Simulation summary

We ran DFT (LDA) on wurtzite AlN co-doped with Mg (8.33% of cation sites) and Zr (8.33% of cation sites) ((0001) monodomain film, in-plane biaxial strain -1%, a single quasi-random Al40Mg4Zr4N48 configuration) (remark: not checked against measurements) and found that its e33 is 1.85 C m⁻², its e31 is -0.78 C m⁻², its e15 is -0.44 C m⁻² and its substrate-clamped piezoelectric coefficient (e31,f) is -1.50 C m⁻². When IrSi [Pnma] (0.2 at.% excess Si) is calculated with r²SCAN + transition-state theory with r²SCAN vibrations (remark: this method missed its lab check on diffusion in compounds; the perfect crystal would probably distort at 0 K; the crystal distorts easily, so it may depend on the cell; may not be converged with the cell's size; a lower path may exist), the Ea(Si, ∥ c, 300 °C) for net transport, non-tracer is 2.02 eV, the log10 of the mass-transport (non-tracer) diffusion coefficient of Si along the c axis in cm²/s at 100 °C is -31.4, the log10 of the mass-transport (non-tracer) diffusion coefficient of Si along the c axis in cm²/s at 300 °C is -21.9, the log10 of the mass-transport (non-tracer) diffusion coefficient of Si along the c axis in cm²/s at 400 °C is -19.2, the pre-exponential factor of the net-transport (non-tracer) diffusion coefficient of Si along the c axis is 8e-05 cm²/s and the activation volume for net-transport (non-tracer) diffusion of Si along the c axis is -0.09 atomic volumes. When the band of the rock of GeH3 bonded to Si (mixed with the motion of the slab's own bonds; 2 modes per cell) at the reacting site after the step GeH4(g) → GeH3* + H* (at two neighbouring top atoms (bare Si and bare Si)) on H/Si(111) (H-capped everywhere but the reacting site) (simulation cell of 1.2 nm²) is calculated with r²SCAN+rVV10 (remark: not checked against measurements; this method's intensities are noisy on Si and Ge, and weak ones by twofold or more; the product may have lower forms; less sure, as it couples to atoms that were held), the surface-normal component of the infrared intensity per cell is 0.2 km/mol. We ran HSE06 on r²SCAN geometries on a Ga atom (bonded to 4 O; 3.23 Å from the defect) at interstitial H (charge -1; as H on metal; nearest metals In at 1.9 Å, In at 2.0 Å, Ga at 3.2 Å, Ga at 3.3 Å and Ga at 3.4 Å) in InGaZnO4 with an amorphous structure (remark: such values missed their lab check; a learned potential made the glass; usually not the lowest form at this charge; includes a lasting rearrangement of the glass) and found that its ⁷¹Ga quadrupolar coupling constant C_Q is 17.5 MHz. We ran transition-state theory on ωB97M-V//r²SCAN+rVV10 on the reaction O-H* + TiCl4 → O-TiCl3* + HCl (first ligand exchange) on OH-terminated amorphous Ta2O5 (4.7 OH/nm²) (surface supercell of 1.27 nm²) (remark: r2SCAN+rVV10 missed its lab check on barriers; a lower path may exist; one patch of a glass that a learned potential made) and found that its log10 k_ads→TS (k in s⁻¹) at 100 °C is 5.0, its log10 k_ads→TS (k in s⁻¹) at 200 °C is 6.8, its log10 k_ads→TS (k in s⁻¹) at 300 °C is 7.9 and its log10 k_ads→TS (k in s⁻¹) at 400 °C is 8.7. When the formation of [Cr(NH3)2(H2O)4]³⁺ from [Cr(NH3)(H2O)5]³⁺ and NH3 in water with loss of H2O is calculated with ωB97M-V/C-PCM//B3LYP-D4 with no outer waters (remark: the same calculation in ωB97M-V/SMD missed its lab check), the lg K for complex formation at 25 °C is 7.9. We ran DFT (r2SCAN) on an O atom (bonded to 3 In; 3.32 Å from the defect) at an O vacancy (charge 0; the missing O was bonded to 2 In, 1 Ga and 1 Zn; nearest metals Ga at 1.6 Å, In at 1.7 Å, Zn at 2.1 Å, In at 2.5 Å and In at 3.5 Å) in a-In–Ga–Zn–O with cation ratio In:Ga:Zn = 2:3:1 (remark: such values missed their lab check; a learned potential made the glass) and found that its ¹⁷O quadrupole coupling constant (C_Q) is -4.81 MHz and its ηQ is 0.69. When an N atom (bonded to 2 H and N) of gaseous methylhydrazine (MeNHNH2) (gas phase, single molecule) is calculated with r²SCAN on r²SCAN+rVV10 geometries, the ground-state partial charge on N from Bader analysis is -0.78 e and the net Bader charge of the core-ionized nitrogen atom, core-hole charge included is -0.89 e. When Si_N in wurtzite GaN [P63mc, no. 186] (total magnetic moment 1 μB for q = +2 and 2 μB for q = +1, metastable configuration at q = +1) is calculated with hybrid DFT (HSE06) (remark: it has rearranged away from the named sites; one charge is never the lowest (negative U); the same atoms are lower as another defect; such barriers missed their lab check, and real ones can be far lower), the non-radiative electron-capture barrier by Marcus theory, starting from charge state +2 is 0.01 eV, the classical barrier for hole capture at charge state +1 (configuration-coordinate diagram) is 1.72 eV and the nonradiative hole capture barrier in the Marcus approximation, charge state +1 before capture is 0.91 eV. We ran PBEsol ΔSCF on r²SCAN+rVV10 geometries on a Si atom (in Cl4Si2; bonded to 2 Cl and Si, and to Ni of the surface) of reacted Si2Cl6 (split into Cl4Si2 (on Ni and Si) and 2 × Cl (on Si)) on clean NiSi(010) (Pnma setting, b the shortest axis) (coverage = 0.89/nm2) (remark: its lab check passed, but had no case like this; the thin slab distorts; the surface is metastable, as it has a lower form; other products may be lower) and found that its BE(Si 2p3/2) relative to the Fermi edge with single-line experimental calibration is 100.74 eV and its Si 2p3/2 BE shift from the substrate signal is 0.97 eV. We ran DD-PBE0 on a-In-Zn-O (In:Zn = 1:2) containing an H_i defect (remark: a learned potential made the glass; not checked against measurements; some of its traps are shallow in r2SCAN, and may ionise in a larger cell) and found that its standard deviation across sites of the energy of a hydroxyl next to two trapped electrons relative to the hydride in charge state -1 is 0.50 eV. When a C atom (bonded to 3 H and C) of intact adsorbed RuCpEt(CO)2 on adsorbate-free Mo(110) (coverage = 0.89/nm2) is calculated with RPBE ΔSCF on r²SCAN+rVV10 geometries (remark: its lab check passed, but had no case like this), the BE(C 1s) relative to the Fermi edge with single-line experimental calibration is 284.64 eV. We ran RPBE//rev-vdW-DF2 on c-[C(C(CH3)2)CHCHC(CH3)CHCH]* + O* → c-[C(C(CH2)(CH3))CHCHC(CH3)CHCH]* + OH* on Ru(10-11) and found that its ΔE‡ from the separately adsorbed reactants is 1.37 eV. We ran LAK on PbNb3S6 [P63/mcm, no. 193] (crystal structure from r2SCAN) and found that its average Fermi velocity is 3.63 ×10⁵ m/s. When aniline adsorbed on a free monolayer of WS2 (adsorbed as the whole molecule, 0.72 per square nanometre) is calculated with r²SCAN+rVV10, the net charge of the adsorbed species by Bader partitioning is 0.05 e and the adsorption-induced vacuum level shift is 0.04 eV. When a shorted capacitor of polar (Pca21) Hf0.5Zr0.5O2 (111) between Ir(111) electrodes (4 cation planes thick, ordered alloy, fcc Ir strained to fit the film, abrupt single-domain model, polarization counted from cubic fluorite, planes counted from the interface that the polarization points away from) is calculated with r²SCAN+rVV10 (remark: not checked against measurements), the local cation–anion polar displacement normal to the interface at cation plane 1 is 0.14 Å, the local cation–anion polar displacement normal to the interface at cation plane 2 is 0.19 Å, the local cation–anion polar displacement normal to the interface at cation plane 3 is 0.17 Å and the local cation–anion polar displacement normal to the interface at cation plane 4 is 0.24 Å. When As_i in zinc-blende BP [F-43m, no. 216] is calculated with r²SCAN with HSE06 band edges (remark: a lower state may be missing; not converged with the cell's size; such peaks were too low in GaN), the Eem (radiative h⁺ capture, initial charge -1) is 1.07 eV. We ran r²SCAN+rVV10 on a surface Rh atom (bonded to 9 Rh, and to C of the adsorbate; 0.2 Å above the adsorbate-free surface's top heavy atom; one of 2 alike) beside intact adsorbed aniline on adsorbate-free Rh(111) (coverage = 1.01/nm2) and found that its shortest Rh–Rh bond length is 2.68 Å, its length of the longest rhodium–rhodium bond is 2.76 Å and its length of the Rh-C bond to the adsorbed species is 2.20 Å. We ran rev-vdW-DF2 on Ir(111) slab with adsorbed atomic P (remark: this method missed its lab check) and found that its E_f (vs. PH3(g), H2(g)) is -2.37 eV. When tetraisopropoxohafnium adsorbed on Cu2O(100) with a bridging OH density of 5.6 nm⁻², as a model of the native oxide on Cu (supercell area of 1.43 nm²) is calculated with r²SCAN+rVV10 (remark: not checked against measurements; crowded by its periodic images; includes a rearrangement of the surface), the molecular adsorption energy (negative if bound) is -1.95 eV. We ran r²SCAN+rVV10 on an N atom (bonded to H and 2 C, and to Si of the surface) of intact adsorbed HNMe2 on α-cristobalite SiO2(101) surface with 4.9 F atoms per nm² (coverage = 0.61/nm2) and found that its r(N-H) is 1.02 Å, its r(N-C) is 1.48 Å, its d(N–Si_surf) is 2.07 Å and its z − z(top heavy atom of the adsorbate-free surface) is 0.5 Å. When the band of the antisymmetric deformation of SiH3 bonded to Ge (4 modes per cell) at the reacting site after the step Si2H6(g) → SiH3* + SiH3* (at the two atoms of one dimer (bare Ge and bare Ge)) on otherwise H-terminated Ge(001)-2×1 (simulation cell of 2.6 nm²) is calculated with rev-vdW-DF2 (remark: not checked against measurements; the product may have lower forms), the surface-normal component of the infrared intensity per cell is 9.5 km/mol. When an O atom (bonded to 1 Ga and 3 Zn; 3.61 Å from the defect) at an O vacancy (charge 0; the missing O was bonded to 1 Ga and 3 Zn; nearest metals Zn at 2.1 Å, Zn at 2.1 Å, Zn at 2.5 Å, Ga at 2.6 Å and Ga at 3.1 Å) in a-In–Ga–Zn–O with cation ratio In:Ga:Zn = 1:3:6 is calculated with LAK on r²SCAN geometries (remark: such values missed their lab check; a learned potential made the glass), the ¹⁷O quadrupole coupling constant (C_Q) is 2.62 MHz. We ran RPBE on rescaled rev-vdW-DF2 geometries on In substituting for one W atom at a depth of 1.5 Å in W(100) (remark: the same calculation in rev-vdW-DF2 missed its lab check on pure metals) and found that its reaction energy of In-for-W substitution by InH3 gas, with 3/2 H2(g) and solid W as by-products is -0.19 eV and its segregation energy relative to the equivalent site 4.6 Å below the surface (negative if this site is favored) is -0.85 eV.